Compound; Symmetry; Case; Theory; Remark; Result
thermal ALD of Cu on Cu(111) from Cu(P(CH3)3)Cp, then O3; -; doses: 10 Pa for 2 s then 100 Pa for 10 s, with 5 s purges; a mean-field microkinetic model on optB88-vdW//rev-vdW-DF2 (worse than guessing on published processes); "this model missed its lab check; the growth of metal is probably false, as such processes give oxides; the precursor already loosens a ligand as it lands; the model has no sink for the precursor's carbon, so any that stays limits growth; saturation is unsure, as dense layers rebuild the surface; self-limited growth"; net growth per cycle (GPC) of Cu at 200 °C 4.1 atoms/nm²
a-As2Se3; -; reaction As-As + HF → As-F + H-As of one molecule with one As-As bond, at one 2.52 Å bond picked as typical, with the attacked As bonded to 2 Se and 1 As, and the leaving As to 2 Se and 1 As at angles of 93° and 106° to the bond, in the product; r²SCAN+rVV10; a learned potential made the glass; "partial charge of the attacked arsenic from Bader analysis 0.94 e; atoms-in-molecules (AIM) net charge of the leaving arsenic 0.69 e; net Bader charge on the reacting molecule's F -0.72 e; Bader charge on the transferred H atom -0.25 e"
β-Ga2O3; C2/m; Si on Ga's site next to interstitial O, charge -1, at a 4-fold site of Ga, C1 symmetry, local vibrational mode: the 2nd highest of 3; PBEsol at r²SCAN's lattice; "its lab check passed, but had no case like this; the structure may be metastable in r2SCAN"; harm. freq. 841 cm⁻¹
amorphous phase of InGaZnO4 (3 K/ps quench); -; "O atom (bonded to 1 Ga and 3 Zn; 2.91 Å from the defect) at an O vacancy holding one H (charge -1; as H on metal; the missing O was bonded to 2 Ga and 2 Zn; nearest metals Ga at 1.6 Å, Zn at 1.7 Å, Zn at 2.0 Å, Ga at 2.5 Å and Zn at 3.4 Å)"; r2SCAN; "such values missed their lab check; a learned potential made the glass; it may ionize in a larger cell; metals trap two of the electrons, and in HSE06 such forms are almost never as stable as charge +1"; "¹⁷O QCC (C_Q) -3.70 MHz; quadrupolar asymmetry parameter ηQ 0.76"